Calculated properties

Formula & System & Functional & Remark & ΔG_ads (harmonic approximation, 200 °C, 10 Pa) [eV] & ΔG_ads (harmonic approximation, 300 °C, 10 Pa) [eV] & ΔG_ads (harmonic approximation, 400 °C, 10 Pa) [eV] \\
\hline
Rh(CH2CHCH2)3 adsorbed on Rh(111) & - & rev-vdW-DF2 & this method missed its lab check on binding energies & -0.57 & -0.29 & -0.02 \\
Al(acac)Cl2 adsorbed on Al/Cu-terminated θ-CuAl2(101) & acac: acetylacetonate & r2SCAN+rVV10//rev-vdW-DF2 & the same calculation in rev-vdW-DF2 missed its lab check on binding energies; some starts fell apart, so it may be short-lived & 0.28 & 0.60 & 0.91 \\
Al(iPr-amd)Cl2 adsorbed on Al-terminated NiAl(100) & iPr-amd: N,N'-diisopropylacetamidinate & r2SCAN+rVV10//rev-vdW-DF2 & the same calculation in rev-vdW-DF2 missed its lab check on binding energies & -1.24 & -0.90 & -0.56 \\
PF3 adsorbed on the (010) surface of NiSi with mixed Ni/Si termination (lattice parameters b < a < c) & - & optB88-vdW//rev-vdW-DF2 & the same calculation in rev-vdW-DF2 missed its lab check on binding energies & 0.22 & 0.46 & 0.71 \\